4H-SiC (space group P63mc), Nb on Si's site, in its lowest form at each charge by DD-r2SCAN (remark: not checked against measurements) → ε(0/−1) − E_v 2.94 eV, pressure coefficient of the (0/-1) charge transition level with respect to the valence band edge 9 meV/GPa, ∂(E_CBM − ε(0/-1))/∂P -6 meV/GPa
an extra Ni atom in amorphous In2O3, mean over cells' lowest sites by HSE06 on r2SCAN geometries (remark: not checked against measurements; a learned potential made the glass; charge or spin leaves the guest in some cells; an electronic state is unsure; this method may prefer other sites) → ε(+3/+2) − E_v 1.20 eV
wurtzite GaN (space group P63mc), Ca on Ga's site next to interstitial H, in its lowest form at each charge by DD-r2SCAN (remark: not checked against measurements) → ε(+1/0) − E_v 0.33 eV, pressure coefficient of the (+1/0) charge transition level with respect to the valence band edge -6 meV/GPa, ∂(E_CBM − ε(+1/0))/∂P 43 meV/GPa
zinc(II) oxide, complex of a Ga dopant on a Zn site and an O vacancy (GaZn–VO), total magnetic moment 0 μB for q = +3 and 1 μB for q = +2, metastable configuration at q = +3 by r2SCAN (remark: one charge is never the lowest (negative U); the pair isn't bound at some charges; this method missed its lab check) → ε(+3/+2) − E_v 0.22 eV, E_c − ε(+3/+2) 1.04 eV
triclinic ordered GeSe₀.₇₅S₀.₂₅ (space group No. 2), Au dopant on a Ge site (AuGe), chemically ordered alloy, 2i lattice site, coordination shell of 1 S and 2 Se with mean radius 2.53 Å by HSE06 (remark: spin-orbit coupling matters here, and is left out; may be too deep; less sure for a partly filled d or f shell) → ε(0/−1) − E_v 0.17 eV, E_c − ε(0/−1) 1.29 eV
alpha-aluminum oxide (space group No. 167), complex of a Ge dopant on an Al site and an O vacancy (GeAl–VO), total magnetic moment 0 μB for q = +3 and 1 μB for q = +2, metastable configuration at q = +3 by DD-r2SCAN (remark: one charge is never the lowest (negative U); the pair isn't bound at some charges) → ε(+3/+2) − E_v 3.32 eV, E_c − ε(+3/+2) 6.83 eV
ordered Hf₀.₅Zr₀.₅O₂ (space group No. 7), complex of a C dopant on an O site and a C dopant on an O site (CO–CO), ordered alloy, lowest-energy configuration for each charge state by HSE06 (remark: its two charges lie on unlike sites or axes; not checked against measurements) → ε(0/−2) − E_v 4.08 eV, pressure coefficient of the (0/-2) charge transition level with respect to the valence band edge -2 meV/GPa, ∂(E_CBM − ε(0/-2))/∂P 13 meV/GPa
rhombohedral YOF (space group R-3m), Re on Y's site by G0W0 from r2SCAN + r2SCAN relaxation energies (remark: spin-orbit coupling matters here, and is left out; less sure for a partly filled d or f shell; an unsure finite-size correction; the carriers may be the host's own; a charge may not be stable; the host's gap may be too narrow; not converged with the cell's size; not checked against measurements) → ε(+4/+3) − E_v 1.14 eV
cubic Y2O3 (space group Ia-3), P on O's site by DD-RSH-CAM (remark: an unsure finite-size correction; the host's gap may be too wide; this method missed its lab check) → ε(+7/+5) − E_v 2.37 eV, E_c − ε(+7/+5) 4.71 eV
β-gallium(III) oxide, P dopant on an O site (PO), on the O site with 4 Ga neighbours at a mean 2.01 Å, and after taking an electron on the O site with 3 Ga neighbours at a mean 1.87 Å, net spin 0 μB at charge +7 and 1 μB at charge +6 by HSE06 (remark: it has rearranged away from the named sites; the same atoms are lower as another defect; one charge is never the lowest (negative U); an unsure charge correction) → ε(+7/+6) − E_v 1.67 eV, E_c − ε(+7/+6) 2.54 eV
P substituting for S in an isolated 2H-WS₂ monolayer biaxially stretched by 2% by HSE06 (remark: depends on the cell's size; such values missed their lab check) → ε(+1/0) − E_v -0.28 eV, E_c − ε(+1/0) 2.16 eV, ε(+1/0) − E_vac -6.31 eV
zinc-blende boron nitride, Ar interstitial (Arᵢ) by r2SCAN with HSE06 band edges (remark: the carriers may be the host's own; a lower state may be missing; an unsure finite-size correction; the host's gap may be too narrow) → ε(+2/+1) − E_v 2.53 eV, E_c − ε(+2/+1) 3.26 eV
anosovite-type tantalum(V) nitride, vanadium dopant on a Ta site, site 8f (6 × N, mean bond length 2.09 Å) by G0W0 from r2SCAN + r2SCAN relaxation energies (remark: less sure for a partly filled d or f shell; a charge may not be stable; not converged with the cell's size; not checked against measurements) → ε(0/−1) − E_v 1.60 eV
c-indium(III) oxide, complex of a N dopant on an O site and an In vacancy (NO–VIn), 6-fold O-coordinated In site, mean distance 2.19 Å, total magnetic moment 1 μB for q = +3 and 0 μB for q = +2 by HSE06 (remark: it has rearranged away from the named sites; one charge is never the lowest (negative U); the same atoms are lower as another defect; the host itself traps this carrier about as well) → ε(+3/+2) − E_v 0.26 eV, E_c − ε(+3/+2) 2.34 eV
m-hafnia, complex of an In dopant on a Hf site and a H interstitial (In_Hf–Hᵢ), lowest-energy structure taken separately for each charge by HSEsol (remark: the pair may not be bound; not checked against measurements) → ε(0/−2) − E_v 4.40 eV, pressure coefficient of the (0/-2) charge transition level with respect to the valence band edge 23 meV/GPa, ∂(E_CBM − ε(0/-2))/∂P -12 meV/GPa
monoclinic Al₇BN₈ (space group No. 8), Ar interstitial (Arᵢ), chemically ordered alloy by r2SCAN with HSE06 band edges (remark: the carriers may be the host's own; a lower state may be missing; the host's gap may be too narrow) → ε(0/−1) − E_v 3.83 eV, E_c − ε(0/−1) 1.25 eV, ε(−1/−2) − E_v 4.20 eV, E_c − ε(−1/−2) 0.89 eV
β-silicon nitride, complex of a C dopant on a N site and a N vacancy (CN–VN), 3-fold Si-coordinated N site (mean distance 1.74 Å) and 3-fold Si-coordinated N site (mean distance 1.74 Å), total magnetic moment 0 μB for q = -2 and 1 μB for q = -3 by HISS (remark: the pair isn't bound at some charges; this method missed its lab check) → ε(−2/−3) − E_v 6.25 eV, E_c − ε(−2/−3) 0.37 eV
cubic ordered Ga₀.₈₇₅Al₀.₁₂₅As (space group No. 216), Na dopant on a Ga site (NaGa), site 24g of an ordered alloy, 4 As neighbours, ⟨d⟩ = 2.46 Å by r2SCAN with HSE06 band edges (remark: a lower state may be missing; spin-orbit coupling matters here, and is left out) → ε(−1/−2) − E_v 0.56 eV, E_c − ε(−1/−2) 0.92 eV
cubic BAs (space group F-43m), Cu on B's site, net spin 2 μB at charge 0 and 1 μB at charge -1 by HSE06 (remark: the spin is unsure) → ε(0/−1) − E_v 0.43 eV, E_c − ε(0/−1) 1.40 eV
gallium(III) phosphide, Os dopant on a Ga site (OsGa), N↑ − N↓ equivalent to 1 μB at q = 0 and 2 μB at q = -1 by DD-r2SCAN (remark: the spin is unsure) → ε(0/−1) − E_v 1.54 eV, E_c − ε(0/−1) 0.81 eV
wurtzite AlN (space group P63mc), Ge on Al's site next to S on N's site, in its lowest form at each charge by r2SCAN (remark: the pair may not be bound; not checked against measurements) → ε(+2/0) − E_v 3.25 eV, pressure coefficient of the (+2/0) charge transition level with respect to the valence band edge 13 meV/GPa, ∂(E_CBM − ε(+2/0))/∂P 29 meV/GPa
tetragonal ordered Mg₀.₅Zn₀.₅Se (space group No. 115), As interstitial (Asᵢ), chemically ordered alloy by G0W0 from r2SCAN + r2SCAN+rVV10 relaxation energies (remark: a lower state may be missing; the guest may have taken a host atom's site; a charge may not be stable; the host's gap may be too narrow; not converged with the cell's size; not checked against measurements) → ε(+2/+1) − E_v 0.74 eV
monoclinic zirconium dioxide (space group No. 14), Tc dopant on a Zr site (TcZr), total magnetic moment 2 μB for q = -3 and 1 μB for q = -4, metastable configuration at q = -3 by HSE06 (remark: one charge is never the lowest (negative U)) → ε(−3/−4) − E_v 4.85 eV, E_c − ε(−3/−4) 0.44 eV
monoclinic BiSbTe₃ (space group No. 10), Pt dopant on a Bi site (PtBi), chemically ordered alloy by DD-RSH-CAM (remark: an unsure finite-size correction; spin-orbit coupling matters here, and is left out; less sure for a partly filled d or f shell; a charge may not be stable; this method missed its lab check) → ε(+1/0) − E_v 0.21 eV, E_c − ε(+1/0) 0.26 eV, ε(0/−1) − E_v 0.22 eV, E_c − ε(0/−1) 0.25 eV
ferroelectric lithium tantalate (space group No. 161), Fe interstitial (Feᵢ) by DD-RSH-CAM (remark: a lower state may be missing; less sure for a partly filled d or f shell; an unsure finite-size correction; the carriers may be the host's own; a charge may not be stable; the guest may have taken a host atom's site; this method missed its lab check) → ε(+6/+5) − E_v 0.40 eV, E_c − ε(+6/+5) 6.14 eV
Al_Ge in a puckered GeS single layer without substrate by r2SCAN+rVV10 + SOC (remark: such values missed their lab check) → ε(+1/0) − E_v 0.64 eV, E_c − ε(+1/0) 1.32 eV, ε(+1/0) − E_vac -4.70 eV, ε(0/−1) − E_v 1.48 eV, E_c − ε(0/−1) 0.47 eV, ε(0/-1) − E_vac -3.85 eV
vanadium on Mo's site beside O on Se's site in free-standing monolayer 2H-MoSe2 by dielectric-dependent range-separated hybrid r2SCAN (remark: a charge is only barely stable; such values missed their lab check) → ε(+1/0) − E_v 0.11 eV, E_c − ε(+1/0) 2.33 eV, ε(+1/0) − E_vac -5.88 eV
nickel substituting for tungsten next to one hydrogen adatom in free-standing monolayer 2H-WSe₂ by r2SCAN+rVV10 + SOC (remark: such values missed their lab check) → ε(+1/0) − E_v 0.03 eV, E_c − ε(+1/0) 1.39 eV, ε(+1/0) − E_vac -5.06 eV, ε(0/−1) − E_v 0.83 eV, E_c − ε(0/−1) 0.58 eV, ε(0/-1) − E_vac -4.26 eV
cubic ordered In₀.₂₅Al₀.₇₅As (space group No. 215), Mg dopant on an In site (MgIn), chemically ordered alloy by r2SCAN with HSE06 band edges + a hydrogenic model with r2SCAN's band mass (remark: this method missed its lab check) → ε(0/−1) − E_v 0.09 eV, E_c − ε(0/−1) 2.06 eV
cubic ordered ZnSe₀.₂₅S₀.₇₅ (space group No. 215), As interstitial (Asᵢ), chemically ordered alloy by DD-RSH-CAM (remark: a lower state may be missing; this method missed its lab check) → ε(+1/0) − E_v 1.85 eV, E_c − ε(+1/0) 1.85 eV, ε(0/−1) − E_v 2.49 eV, E_c − ε(0/−1) 1.22 eV
tetragonal ordered Ga₀.₅Al₀.₅Sb (space group No. 115), Pd dopant on a Ga site (PdGa), chemically ordered alloy by HSE06 (remark: spin-orbit coupling matters here, and is left out; may be too deep; less sure for a partly filled d or f shell; a lower state may be missing) → ε(0/−1) − E_v 0.44 eV, E_c − ε(0/−1) 0.66 eV
rutile titania (space group No. 136), Cl interstitial (Clᵢ) by DD-RSH-CAM (remark: a lower state may be missing; an unsure finite-size correction; this method missed its lab check) → ε(+5/+3) − E_v 2.02 eV, E_c − ε(+5/+3) 2.10 eV